Relaxed structures from a DFT study of the gas-phase protolysis PtF6 + CH3SH → Pt(CH3S)F5 + HF

They can include metastable forms and fragments. Learned potentials proposed many of the starting structures.

A free molecule (1 C, 5 F, 3 H, 1 Pt and 1 S atoms, triplet), relaxed in ωB97X-D3(BJ):
11
pbc="F F F"
Pt 1.168 -0.42 -0.142
C -1.834 0.533 0.286
H -2.864 0.427 0.647
H -1.787 0.642 -0.81
H -1.329 1.409 0.727
S -0.903 -0.903 0.726
F 1.953 -0.988 1.454
F 1.27 -2.155 -0.826
F 0.376 0.171 -1.738
F 1.057 1.328 0.53
F 2.893 -0.043 -0.855

The products' complex (1 C, 6 F, 4 H, 1 Pt and 1 S atoms, triplet), relaxed in ωB97X-D3(BJ):
13
pbc="F F F"
Pt 1.088 -0.606 -0.526
F 1.173 1.194 -0.032
F 0.706 -0.115 -2.283
F -0.543 -0.135 2.464
F 1.499 -1.065 1.273
F 2.957 -0.572 -0.915
F 1.021 -2.416 -0.959
C -1.696 0.976 -0.274
H -1.208 1.552 0.528
H -1.349 1.358 -1.246
H -2.789 1.018 -0.189
S -1.183 -0.709 -0.12
H 0.324 -0.48 2.279

An intermediate (1 C, 6 F, 4 H, 1 Pt and 1 S atoms, triplet), relaxed in ωB97X-D3(BJ):
13
pbc="F F F"
Pt 0.971 -0.704 0.32
F 0.004 0.82 1.133
F 1.268 -1.57 2.227
F -0.768 -1.364 -0.24
F 1.864 -2.195 -0.426
F 2.663 -0.122 1.088
F 0.995 0.217 -1.312
C -1.804 1.266 -1.114
H -1.453 0.506 -1.829
H -2.707 1.779 -1.477
H -0.979 1.972 -0.93
S -2.177 0.457 0.398
H 2.122 -1.061 2.163

The reactants' complex (1 C, 6 F, 4 H, 1 Pt and 1 S atoms, triplet), relaxed in ωB97X-D3(BJ):
13
pbc="F F F"
Pt 0.675 -1.537 -0.311
F 1.897 -2.427 0.761
F 1.597 0.076 -0.056
F -0.452 -1.082 1.328
F -0.57 -0.582 -1.354
F 1.703 -1.929 -1.819
F -0.308 -3.09 -0.566
C -0.606 2.24 0.128
H -0.957 3.268 -0.024
H 0.289 2.197 0.765
H -0.335 1.773 -0.835
S -1.897 1.243 0.825
H -1.036 -0.149 1.157
